Calculated properties

crystal	space group	system	functional	remark	¹⁷O A-tensor eigenvalue of smallest magnitude [MHz]	¹⁷O A-tensor eigenvalue of intermediate magnitude [MHz]	¹⁷O principal hyperfine coupling constant (largest in magnitude) [MHz]	core-polarization contribution to the ¹⁷O isotropic hyperfine coupling constant [MHz]
ordered Hf0.5Zr0.5O2	Pc, No. 7	point defect Rh_{Hf}, polar orthorhombic phase, Hf and Zr in alternate (001) planes, charge +1, spin 1, about C1 symmetry, nucleus: O with 1 Rh at 1.96 Å and 2 Zr at 2.06 to 2.21 Å, 1.96 Å from the atom with the most spin	HSE06	-	-0.32	-2.37	-15.9	2.59
theta-Al2O3	C2/m, No. 12	point defect Si_{Al}, charge 0, spin 1/2, on the Al site with 4 O at a mean 1.77 Å, about C1 symmetry, nucleus: O with 3 Al at 1.77 to 1.85 Å, 3.22 Å from the atom with the most spin	HSE06	this charge is never the stable one	-41.6	-41.8	-53.4	2.15
ferroelectric orthorhombic HfO2	-	La_{Hf}-Si_{Hf} complex, charge 0, spin 1/2, about C1 symmetry, nucleus: O with 1 Si at 1.70 Å, 1 Hf at 2.23 Å and 1 La at 2.59 Å, 2.09 Å from the atom with the most spin	HSE06	a lower, rearranged state exists; the electron may be partly the host's own	-32.1	-32.3	-185	42.9
c-BN	-	O_{N}-S_{N} complex, charge +1, spin 1/2, about Cs symmetry, nucleus: O with 3 B at 1.54 to 1.55 Å, part of the defect, 2.11 Å from the atom with the most spin	HSE06	this charge is never the stable one	-194	-195	-224	4.25
ZnGaInO4	P2/m, No. 10	point defect Au_{Ga}, Ga and Zn ordered in rows, charge -1, spin 1/2, about Cs symmetry, nucleus: O with 1 Ga at 1.82 Å, 2 Zn at 1.92 to 2.12 Å and 1 Au at 2.26 Å, 2.26 Å from the atom with the most spin, mean of 2 alike	HSE06	-	-34.0	-34.3	-83.0	13.2
periclase (MgO)	-	Ga_{Mg}-Ti_{Mg} complex, charge 0, spin 1/2, about C2v symmetry, nucleus: O with 4 Mg at 1.90 to 2.15 Å and 1 Ti at 2.05 Å, 2.05 Å from the atom with the most spin, mean of 2 alike	HSE06	this charge is never the stable one	13.7	17.1	24.4	0.11
wurtzite ZnO	P63mc, No. 186	point defect Rh_{Zn}, charge +2, spin 1/2, about Cs symmetry, nucleus: O with 4 Zn at 1.94 to 1.98 Å, 4.95 Å from the atom with the most spin, mean of 2 alike	HSE06	-	-1.70	-1.71	-5.74	1.07
baddeleyite (ZrO2)	-	Mg_{Zr}-Ti_{Zr} complex, charge -1, spin 1/2, about C1 symmetry, nucleus: O with 1 Mg at 2.17 Å and 2 Zr at 2.21 to 2.26 Å, with the most spin	HSE06	this charge is never the stable one	82.3	83.0	-298	108
alpha-quartz GeO2	-	Al_{Ge}-Si_{Ge} complex, charge 0, spin 1/2, about C1 symmetry, nucleus: O with 1 Ge at 1.82 Å and 1 Al at 1.87 Å, with the most spin	HSE06	HSE06, which gave the structure, may spread the hole too far	73.7	76.2	-291	103
hexagonal La2O3	P-3m1, No. 164	point defect Sc_{La}, charge -1, spin 1/2, about Cs symmetry, nucleus: O with 4 La at 2.32 to 2.43 Å, 2.34 Å from the atom with the most spin, mean of 2 alike	HSE06	the cell is far too small for this state	1.77	1.87	-9.32	2.56
cubic In2O3	-	Zn_{In}-Zr_{In} complex, charge +1, spin 1/2, on the In site with 6 O at a mean 2.19 Å and the In site with 6 O at a mean 2.19 Å, about C1 symmetry, nucleus: O with 4 In at 2.15 to 2.27 Å, 2.66 Å from the atom with the most spin	HSE06	-	1.80	2.16	-41.5	12.4
rutile TiO2	P42/mnm, No. 136	point defect Pt_{Ti}, charge +1, spin 1/2, about C1 symmetry, nucleus: O with 1 Pt at 1.97 Å and 2 Ti at 1.97 to 1.99 Å, 3.87 Å from the atom with the most spin	HSE06	-	7.21	10.7	-32.3	10.1
β-Ga2O3	-	point defect As_{Ga}, charge +1, spin 1/2, on the Ga site with 4 O at a mean 1.84 Å, about Cs symmetry, nucleus: O with 1 As at 1.80 Å and 2 Ga at 1.96 Å, 1.8 Å from the atom with the most spin	HSE06	this charge is never the stable one	-126	-126	-225	25.0
cubic Y2O3	-	V_{Y}-H_{i} complex, charge -1, spin 1/2, on the Y site with 6 O at a mean 2.28 Å, about C1 symmetry, nucleus: O with 4 Y at 2.28 to 2.35 Å, 2.81 Å from the atom with the most spin	HSE06	this charge is never the stable one	-2.37	-2.49	-35.9	9.43